α-GaTe, sulfur in an interstitial position / the study of a defect (r2SCAN+rVV10, against HSE06's band edges) / E<sub>form</sub> (mid-gap Fermi level, growth conditions favoring the defect): 1.74 eV / interstitial E<sub>f</sub> at E<sub>F</sub> = E<sub>g</sub>/2 (elemental chemical potential): 0.72 eV
monoclinic Ti<sub>2</sub>V<sub>3</sub>C<sub>4</sub> (space group C2/m, no. 12) / a learned potential, Reuss's bound at 300 K, on a structure that the potential relaxed and DFT didn't / Reuss-averaged bulk modulus B<sub>R</sub> at 300 K (ML potential): 227.0 GPa
tetragonal AgIn<sub>2</sub>SbTe<sub>2</sub> (space group I-4m2, no. 119) / r2SCANh / calculated E<sub>g</sub>^dir: 0.57 eV / D<sub>calc</sub>: 5.77 g/cm3 / decomposition energy (negative if stable): 9 meV/atom
tusionite (MnSn(BO<sub>3</sub>)<sub>2</sub>), neutral oxygen-site vacancy / r2SCAN+U / ΔM<sub>tot</sub> per vacancy: 0.00 μB
orthorhombic AlSb<sub>3</sub>O<sub>6</sub>(010) surface (space group Cmc2<sub>1</sub>, no. 36) / band alignment in G0W0 (on r2SCAN's bands) (remark: the crystal distorts in a learned potential) / IP (G0W0, most stable surface): 7.36 eV / electron affinity from one-shot GW: 2.67 eV
tetragonal AgHg<sub>2</sub>InS<sub>4</sub> (space group I-42m, no. 121) / DFT-r2SCAN / E<sub>f</sub>: -0.4 eV per atom
cubic ReGa<sub>26</sub>As<sub>27</sub> (space group F-43m, no. 216) / DFT-HSE06 / calculated bandgap energy: 0.9 eV
KBaPS4 (space group Pnma) / DFT-r2SCAN / bulk elastic modulus: 19 GPa
double perovskite Ba<sub>2</sub>InNbO<sub>6</sub>, start: r²SCAN / GW (G0W0@r2SCAN) / calculated bandgap energy: 5.6 eV
orthorhombic HfW<sub>15</sub>C<sub>16</sub> (space group Fmm2, no. 42), dilute Hf impurity / DFT-r2SCAN / dopant solution energy: 0.37 eV / dissolution energy per dopant atom at saturation: 2.54 eV / impurity relaxation volume Ω<sub>rel</sub>: 4.1 Å^3 / E<sub>b</sub> (solute–vacancy): 0.73 eV
Ba2Cu2Cd2S5 (space group C2/m) / DFT-r2SCAN / average volume per atom: 23 Å3/atom
Cu13Si2 (space group Cmcm) / DFT-r2SCAN / average volume per atom: 12 Å3/atom
monoclinic FeTi<sub>2</sub>O<sub>5</sub> (space group C2/c, no. 15) / DFT-r2SCAN / shear modulus μ: 77 GPa / E: 202 GPa
orthorhombic TiV<sub>2</sub>B<sub>4</sub>(112) surface (space group Immm, no. 71) / DFT-r2SCAN / work function: 4.6 eV
monoclinic Rb<sub>2</sub>Bi<sub>4</sub>Se<sub>7</sub> (space group P2<sub>1</sub>/m, no. 11) / DFT-r2SCAN / D<sub>calc</sub>: 6.11 g/cm3 / decomposition energy (negative if stable): -1 meV/atom / E<sub>coh</sub> per atom: 2.91 eV per atom
CoSn (space group P6/mmm) / DFT-r2SCAN / max. atomic moment: 1.13 μB / saturation magnetization: 0.00 T / modulus of the electron spin polarization P(E<sub>F</sub>): 0.00 % / energy advantage of parallel spin alignment over the best alternative arrangement: -32 meV per magnetic atom
tetragonal Sc<sub>16</sub>Al<sub>47</sub>Si(101) surface (space group I4/mmm, no. 139) / DFT-r2SCAN / surface energy σ: 1.3 J m⁻²
rhombohedral NbW<sub>4</sub> (space group R-3m, no. 166), slab: large / RPBE / DFT-RPBE adsorption energy E<sub>ads</sub> of H: -0.75 eV / *OH adsorption energy ΔE from RPBE: -1.091 eV / RPBE ΔΔE_ads (H − OH): 0.34 eV
rhombohedral TlScS<sub>2</sub> (space group R-3m, no. 166) / DFT-r2SCAN / conduction-band density of states effective mass: 1.75 m_0 / density of states effective mass of holes m<sub>dh</sub>: 0.47 m_0 / smallest splitting between the lowest and next conduction bands near the conduction band minimum: 0.29 eV / m*<sub>e</sub> along the lightest axis: 0.79 m_0 / electron effective mass in the heaviest direction: 0.86 m_0 / energy separation between the CBM and the opposite-spin conduction band edge: 0.00 eV
monoclinic Cu<sub>2</sub>ZnSiSeS<sub>3</sub>(110) surface (space group Cm, no. 8), against: water / r2SCAN+rVV10 (remark: from the mean of two faces 0.3 eV apart) / semilocal ionization energy: 5.13 eV / χ (semilocal DFT): 3.67 eV
LaCO (space group C2/m) / DD-r2SCANH with spin-orbit coupling / calculated bandgap energy: 5.2 eV
tetragonal Nb<sub>5</sub>Ga<sub>3</sub>(211) surface (space group I4/mcm, no. 140) / DFT-r2SCAN / surface energy σ: 2.4 J m⁻²
orthorhombic LaInO<sub>3</sub> / DFT-r2SCAN / STH level depth: 1.19 eV / self-trapping energy of the hole polaron: 0.239 eV
VSCl (space group C2/m) / HSE06+D3 (remark: the magnetic order is undecided) / magnetic moment per atom: 0.7 μB per atom
orthorhombic ErFeIr (space group Imma, no. 74) / DFT-r2SCAN (remark: 4f moments left out) / max. atomic moment: 2.87 μB / saturation magnetization: 0.62 T / modulus of the electron spin polarization P(E<sub>F</sub>): 33 % / energy advantage of parallel spin alignment over the best alternative arrangement: 9 meV per magnetic atom
cubic AgGaCr<sub>4</sub>S<sub>8</sub> (space group F-43m, no. 216) / DFT-r2SCAN / E<sub>f</sub>: -1.0 eV per atom
K2ThTe3 (space group C2/m), (10-1) surface / DFT-r2SCAN / VBM depth below vacuum: 4.9 eV
inverse spinel Zn2SnO4 (space group Imma), (110) surface / r2SCAN+rVV10 / surface energy σ: 1.4 J m⁻²
orthorhombic MnFe<sub>2</sub>Sn<sub>3</sub> (space group Cmmm, no. 65) / DFT-r2SCAN / D<sub>calc</sub>: 7.74 g/cm3 / decomposition energy (negative if stable): 40 meV/atom / E<sub>coh</sub> per atom: 3.70 eV per atom / D(E<sub>F</sub>): 0.62 per eV per atom
cubic Ti<sub>6</sub>Rh<sub>7</sub>Ga<sub>16</sub> (space group Fm-3m, no. 225) / DFT-r2SCAN / E<sub>f</sub>: -0.6 eV per atom
cubic Mn<sub>6</sub>Ni<sub>16</sub>As<sub>7</sub> (space group Fm-3m, no. 225) / DFT-r2SCAN / calculated bandgap energy: 0.0 eV
tetragonal HfSeI (space group P4<sub>2</sub>/mmc, no. 131) / r2SCAN+rVV10 / shear modulus μ: 36 GPa / E: 86 GPa